At the RPBE level, Pt diffusion in bulk hcp Ru (remark: the same calculation in r2SCAN missed its lab check) shows a Pt–V pair migration energy (Ru sites) of 2.24 eV.